Calculated properties

Compound & Space group & System & Method & Remark & Result \\
\hline
Hf$_3$ZrCN$_2$ & R3m & O substitutional on N (next to 6 Hf), 1 in 8 & DFT-HSE06 & - & electronic DOS in a window of about ±0.4 eV centered on the Fermi energy 0.376 states/eV per atom \\
ZnSnO$_3$ & Pnc2 & neutral Sn antisite on the Zn site, 40-atom cell, from the pure elements & DFT-r2SCAN & doubtful & ΔE$_f$ 2.24 eV \\
Cs$_2$PdH$_2$ & Pnnm & - & PET-OMat-S+D3(BJ) (machine-learned potential) & - & arithmetic mean of the Voigt and Reuss shear moduli 3.60 GPa; Young's modulus E in the Hill approximation 9.78 GPa; isotropic Poisson ratio (VRH) 0.359; v$_L$ (polycrystal) 2.048 km/s; shear sound speed (polycrystalline) 0.960 km/s; Debye temperature Θ$_D$ from the average sound velocity 101.5 K \\
MgWRh6 & P4/mmm & neutral Rh vacancy (site 1 of 2), 32-atom cell & DFT-HSE06 & - & electronic DOS in a window of about ±0.4 eV centered on the Fermi energy 0.555 states/eV per atom \\
ZrPd$_5$Ag$_2$ & I4/mmm & neutral H in an interstitial position, 32-atom cell, from the pure elements & DFT-HSE06 & doubtful: it includes the strain energy of another functional's geometry & ΔE$_f$ 0.01 eV \\
AgGaSeTe & I2$_1$2$_1$2$_1$ & - & DD-PBE0 & - & calculated largest gap near E$_F$ 1.031 eV; calculated energy separation between the highest filled and lowest empty states 1.031 eV \\
HfAuIn & Cmcm & - & PET-OMAD-S (machine-learned potential) & - & ΔE$_f$ -0.35 eV atom⁻¹ \\
Ge$_2$Si$_5$ & C2/m & - & DFT (LDA) & doubtful: it includes the strain energy of another functional's geometry & ΔE$_f$ 0.01 eV atom⁻¹ \\